Calculated properties

LaCeTiO5 in P2_1/m
functional: HSE06 hybrid DFT
theoretical electronic band gap: 2.3 eV